Calculated properties

Within TASK, N substituting for O near the a-SiO2/a-InGaZnO4 interface (5.5 Å from interface 1 in a-SiO2, coordinated by 2 Si) (remark: one site in one model; includes a wider rearrangement of the stack; not converged with the cell's size; an unsure charge correction; the same calculation in HSE06 missed its lab check) is found to have a +3/+2 CTL referenced to the VBM of amorphous InGaZnO4 of 0.46 eV.